Task: estimate the r²SCAN result for ZnGa2 (space group I4/mmm).
Answer: reflectivity for light of wavelength 450 nm 92 %, reflectivity for light of wavelength 550 nm 92 %, reflectivity for light of wavelength 633 nm 92 % and reflectivity for light of wavelength 650 nm 92 %